Calculated properties

## tetragonal MoGe2, point defect Mn_Ge, 1/18 substitution
hybrid DFT (HSE06) results
density of states within about 0.4 eV of the Fermi level: 0.213 states/eV per atom
spin polarisation near the Fermi level: 40.56 %
net spin moment of the cell: 3.509 μB
largest spin moment on one atom: 4.246 μB

## TiPdIn [P-62m], (10-10) surface, 17.6 Å film
DFT (PBEsol) results
net moment: 0.1 μB per atom

## Mg3SSe2 [Immm]
hybrid DFT (HSE06) results
energy of formation: -1.5 eV per atom

## MgYSn2 [I-42m], neutral Y-on-Mg antisite, 32-atom cell, from the pure elements
DFT-LDA results
remark: doubtful: it includes the strain energy of another functional's geometry
defect formation energy: -0.8 eV

## Zn4SeTe2S [Cm]
DFT-LDA results
remark: doubtful: it includes the strain energy of another functional's geometry
energy of formation: -0.5 eV per atom

## TiGaF5 [C2/c]
DFT (PBEsol) results
lattice constant a: 8.468 Å
lattice constant b: 7.460 Å
lattice constant c: 7.508 Å

## TaMnPt2 [P4/mmm], point defect Mn_Ta[0], 32-atom supercell
DFT (PBEsol) results
density of states within about 0.4 eV of the Fermi level: 0.529 states/eV per atom
spin polarisation near the Fermi level: -27.14 %
net spin moment of the cell: 22.62 μB
largest spin moment on one atom: 3.911 μB

## BaSiSe3 [C2/m], point defect As_Se (3-fold site), 16.7% As doping
SCAN results
computed widest gap near the Fermi level: 1.696 eV
computed gap between filled and empty levels: 0.000 eV